DFT results

Calculations on an O atom (bonded to 1 In, 1 Ga and 1 Zn; 2.41 Å from the defect) at an O vacancy holding one H (charge -1; as H on metal; the missing O was bonded to 1 In and 2 Zn; nearest metals In at 1.7 Å, Zn at 1.8 Å, Zn at 1.9 Å, Zn at 2.5 Å and Zn at 3.2 Å) in reduced-density amorphous InGaZnO4 (ρ = 5.24 g cm⁻³) with LAK on r²SCAN geometries (remark: such values missed their lab check; a learned potential made the glass; metals trap two of the electrons, and in HSE06 such forms are almost never as stable as charge +1) yield a ¹⁷O quadrupolar coupling constant C_Q of 4.66 MHz.